First-principles data

Formula  Space group  System  Functional  Remark  Result
beta-PbO  Pbcm  Hf substituting for Pb, 1 in 16  DFT (LDA)  doubtful: it includes the strain energy of another functional's geometry  substitutional energy -2.94 eV
CsRbPdH₄  I4̄m2  -  DFT-PBEsol  -  ε∞ (isotropic average) 2.925; mean long-wavelength refractive index 1.710; birefringence Δn (ne − no) -0.034
InGa6As7  I-4m2  Sb substituting for As (site 4 of 4), 1 in 35  r2SCAN+SOC  doubtful: it includes the strain energy of another functional's geometry  substitutional energy 0.68 eV
RbBS₂  R3̄c  -  HISS+SOC  -  computed E_gap 4.38 eV
A15 Nb₃Au  -  Sc_Nb, 1/24 substitution  DFT-r2SCAN  -  substitutional energy -0.52 eV
Ta₂Zn₃Al₃  Pmmm  -  DFT-r2SCAN  -  a-axis lattice constant 3.928 Å; b-axis lattice constant 3.955 Å; unit-cell parameter c 7.762 Å
K₂MgH₄  I4/mmm  (001) surface plane, film thickness 6.7 Å  BEEF-vdW  -  γ_surf 0.19 J m-2
Sn₄GeTe₅  I4  (100) surface plane, film thickness 19.7 Å  HSE12  -  computed lowest direct band-gap energy E_dir 1.096 eV
Mn4Ru4Rh4SiGe3  P-43m  -  DFT-PBEsol  -  average volume per atom 13.1 Å3/atom
Ca₂ZnNAs  P2₁/m  (100) surface plane, film thickness 12.7 Å  SOGGA  -  computed E_gap 0.44 eV
diamond-cubic Ge  Fd3̄m  Li_Ge, doped with 6.25% lithium  DFT-HSE06  -  computed E_LUMO − E_HOMO 0.000 eV
SrVNiAs₂  I4̄m2  -  PBEsol+DMFT  -  largest local d moment surviving at long times in the paramagnet 1.008 μ_B; max. instantaneous d moment 2.132 μ_B
Ba₆Ni₅O₁₅  R32  neutral V_Ni (site 2 of 3), pure-element reservoirs, 26-atom supercell  SOGGA  doubtful: it includes the strain energy of another functional's geometry  E_form 2.96 eV
Hf2CoAu  P21/m  (100) surface, 10.0 Å film  DFT-r2SCAN  -  density of states within about 0.2 eV of the Fermi energy 0.849 states/eV per atom
Mg₄Pd₂GaAl  P6̄m2  (112̄0) surface plane, film thickness 4.4 Å  DFT-PBEsol  doubtful  density of states within about 0.2 eV of the Fermi energy 0.723 states/eV per atom
Ca₂Zn₃Ge  Pmc2₁  (110) surface plane, film thickness 11.4 Å  DFT-r2SCAN  -  density of states within about 0.2 eV of the Fermi energy 0.414 states/eV per atom